DFT results

GaCl3 adsorption complex on clean Mo(110), coverage 0.89 per nm², reacted: split into Ga (on Mo) and 3 × Cl (on Mo), 3 Ga-Cl bonds opened; vdW-DF2 (remark: the same calculation in r2SCAN+rVV10 missed its lab check; counts from the monomer, though the vapour can be largely dimers); reaction energy for chemisorption from the gas, with reaction at the surface (negative = exothermic): -4.58 eV
ClF3 on amorphous Al2O3 with 7.2 OH/nm², coverage 0.90 per nm², reacted: split into OFCl (with O from the surface, unbound) and 2 × F (on Al), 2 Cl-F bonds opened; HSE06-D3//r²SCAN+rVV10 (remark: not checked against measurements; one small patch, and a learned potential made the glass; the surface is metastable, as it has a lower form; other products may be lower); reaction energy for chemisorption from the gas, with reaction at the surface (negative = exothermic): -2.44 eV
Al(NMe2)3 adsorbed on Si(100)-(2×1), with one OH and one H on each dimer, and every OH on the same side of the row, coverage 0.85 per nm², reacted: AlC6H19N3 (with H from the surface, on O); r²SCAN+rVV10 (remark: not checked against measurements; counts from the monomer, though the vapour can be largely dimers; other products may be lower); reaction energy for chemisorption from the gas, with reaction at the surface (negative = exothermic): -3.05 eV
CH2 adsorption complex on clean Ir(111), coverage 0.98 per nm², reacted: split into CH (on Ir) and H (on Ir), 1 C-H bond opened; r²SCAN+rVV10 (remark: this method missed its lab check; other products may be lower); reaction energy for chemisorption from the gas, with reaction at the surface (negative = exothermic): -4.93 eV
N2H4 adsorption complex on O-terminated TiN(111), with the O overlayer continuing the N sublattice at 1 ML and one third of its atoms bonded to H, coverage 1.08 per nm², reacted: N2H5 (with H from the surface, unbound); rev-vdW-DF2 (remark: not checked against measurements; an idealized termination; other products may be lower); reaction energy for chemisorption from the gas, with reaction at the surface (negative = exothermic): -0.93 eV
2,2,6,6-tetramethyl-3,5-heptanedione (enol) adsorbed on amorphous SiO2 with 4.1 Si-CH3 per nm², coverage 0.34 per nm², reacted: C12H23O2 (with CH3 from the surface, on Si); r²SCAN+rVV10 (remark: not checked against measurements; one small patch, and a learned potential made the glass; other products may be lower); reaction energy for chemisorption from the gas, with reaction at the surface (negative = exothermic): -1.21 eV
B2H6 on fluorinated wurtzite ZnO(10-10) with 11.9 F/nm², coverage 0.75 per nm², reacted: 1 of its B on 1 O, 1 of its H on 1 Zn, rearranged, and in the adsorbate 1 B-H bond opened, and in the surface 1 Zn-O bond opened and 1 Zn-O bond formed; rev-vdW-DF2//r²SCAN+rVV10 (remark: not checked against measurements; the surface is metastable, as it has a lower form; other products may be lower); reaction energy for chemisorption from the gas, with reaction at the surface (negative = exothermic): -0.20 eV
CF(ads) on β-Si3N4(0001), surface termination 6.0 NH2/nm² + 6.0 NH/nm², coverage 0.67 per nm², reacted: CH2NF (with NH2 from the surface, on Si); ωB97M-V//r²SCAN+rVV10 (remark: not checked against measurements; other products may be lower); reaction energy for chemisorption from the gas, with reaction at the surface (negative = exothermic): -2.21 eV
SiCl4 adsorbed on bare Ni(100), coverage 1.04 per nm², reacted: split into SiCl (on Ni) and 3 × Cl (on Ni), 3 Si-Cl bonds opened; rev-vdW-DF2 (remark: the same calculation in r2SCAN+rVV10 missed its lab check; other products may be lower); reaction energy for chemisorption from the gas, with reaction at the surface (negative = exothermic): -4.52 eV
HfCl4 on the clean WC(0001) surface, W-terminated, coverage 1.14 per nm², reacted: split into HfCl2 (on W) and 2 × Cl (on W), 2 Hf-Cl bonds opened; rev-vdW-DF2 (remark: the same calculation in r2SCAN+rVV10 missed its lab check; other products may be lower); reaction energy for chemisorption from the gas, with reaction at the surface (negative = exothermic): -2.82 eV
SiHCl3 over W(110) half covered by a (2×1) O adlayer in threefold hollows, coverage 0.88 per nm², reacted: split into SiHCl2 (on O) and Cl (on W), 1 Si-Cl bond opened; vdW-DF2 (remark: not checked against measurements; other products may be lower); reaction energy for chemisorption from the gas, with reaction at the surface (negative = exothermic): -1.09 eV
ZrCp(NMe2)3 adsorbed on Ge(100)-(2×1), with one Cl on each dimer atom, coverage 0.78 per nm², reacted: split into ZrC9H17N2Cl (with Cl from the surface, unbound) and C2H6N (on Ge), 1 Zr-N bond opened; r²SCAN+rVV10 (remark: not checked against measurements; other products may be lower); reaction energy for chemisorption from the gas, with reaction at the surface (negative = exothermic): -1.54 eV
SnCl4 adsorbed on bare CoSi2(111), ending in a Si-Co-Si trilayer, coverage 0.91 per nm², reacted: split into SnCl2 (on Co and Si) and 2 × Cl (on Co and Si), 2 Sn-Cl bonds opened; r²SCAN+rVV10 (remark: not checked against measurements; other products may be lower); reaction energy for chemisorption from the gas, with reaction at the surface (negative = exothermic): -3.29 eV
WF6 adsorbed on aminated monoclinic HfO2(001), with 3.8 bridging NH2 and 3.8 bridging OH per nm², coverage 0.95 per nm², reacted: split into WNH2F5 (with NH2 from the surface, on Hf and O) and F (on Hf), 1 W-F bond opened; r²SCAN+rVV10 (remark: not checked against measurements; the surface is metastable, as it has a lower form; other products may be lower); reaction energy for chemisorption from the gas, with reaction at the surface (negative = exothermic): -2.06 eV
SiMeCl3 adsorbed on bare Co(0001), coverage 1.19 per nm², reacted: split into SiCH3Cl (on Co) and 2 × Cl (on Co), 2 Si-Cl bonds opened; r²SCAN+rVV10 (remark: this method missed its lab check; other products may be lower); reaction energy for chemisorption from the gas, with reaction at the surface (negative = exothermic): -2.47 eV
H2O2 adsorbed on bare monoclinic ZrO2(-111), coverage 0.75 per nm², reacted: split into O2H (on Zr) and H (on O), 1 O-H bond opened; rev-vdW-DF2//r²SCAN+rVV10 (remark: other products may be lower); reaction energy for chemisorption from the gas, with reaction at the surface (negative = exothermic): -1.92 eV
hexafluorobutadiene adsorbed on hydroxylated bixbyite Y2O3(111), with 3.1 bridging OH per nm², coverage 0.52 per nm², reacted: split into C4F5 (on O and Y) and F (on Y), 1 C-F bond opened; r²SCAN+rVV10 (remark: not checked against measurements; other products may be lower); reaction energy for chemisorption from the gas, with reaction at the surface (negative = exothermic): -4.07 eV
H2S adsorbed on a bare amorphous InGaZnO4 slab, coverage 0.86 per nm², reacted: split into SH (on Zn) and H (on O), 1 S-H bond opened; r²SCAN+rVV10 (remark: not checked against measurements; one small patch, and a learned potential made the glass; other products may be lower); reaction energy for chemisorption from the gas, with reaction at the surface (negative = exothermic): -2.08 eV
ZrCl4-adsorbed hydroxylated bixbyite In2O3 (111) surface, 3.4 bridging OH groups/nm², coverage 0.56 per nm², reacted: split into ZrCl3 (on In and O) and Cl (on In), 1 Zr-Cl bond opened; ωB97M-V//r²SCAN+rVV10 (remark: not checked against measurements; other products may be lower); reaction energy for chemisorption from the gas, with reaction at the surface (negative = exothermic): -3.69 eV
W(CO)6 adsorbed on bare C54-TiSi2(001), coverage 0.64 per nm², reacted: split into WC6O5 (on Si and Ti) and O (on Si and Ti), 1 C-O bond opened; r²SCAN+rVV10 (remark: not checked against measurements; the thin slab distorts; the surface is metastable, as it has a lower form; other products may be lower); reaction energy for chemisorption from the gas, with reaction at the surface (negative = exothermic): -4.35 eV
Si2H6 adsorbed on bare θ-TaN(0001), ending in Ta, coverage 1.12 per nm², reacted: split into 2 × SiH3 (on Ta), 1 Si-Si bond opened; r²SCAN+rVV10 (remark: this method missed its lab check; the surface is metastable, as it has a lower form; other products may be lower); reaction energy for chemisorption from the gas, with reaction at the surface (negative = exothermic): -6.02 eV
MeSO3H adsorbed on bare RuO2(110), coverage 0.85 per nm², reacted: split into CH3SO3 (on Ru) and H (on O), 1 O-H bond opened; vdW-DF2 (remark: the same calculation in r2SCAN+rVV10 missed its lab check); reaction energy for chemisorption from the gas, with reaction at the surface (negative = exothermic): -2.67 eV
SiMeCl3 adsorbed on Ru(0001), with a quarter layer of O in hcp hollows (2×2), coverage 0.99 per nm², reacted: split into SiCH3Cl (on O and Ru) and 2 × Cl (on Ru), 2 Si-Cl bonds opened; r²SCAN+rVV10 (remark: not checked against measurements; other products may be lower); reaction energy for chemisorption from the gas, with reaction at the surface (negative = exothermic): -2.80 eV
AlMe2(OiPr) adsorbed on fluorinated β-Ga2O3(010), with 2.9 terminal F and 8.7 bridging F per nm², coverage 0.73 per nm², reacted: split into AlC4H10O (on F and Ga) and CH3 (on Ga), 1 Al-C bond opened; HSE06-D3//r²SCAN+rVV10 (remark: not checked against measurements; counts from the monomer, though the vapour can be largely dimers; the surface is metastable, as it has a lower form; other products may be lower); reaction energy for chemisorption from the gas, with reaction at the surface (negative = exothermic): -4.10 eV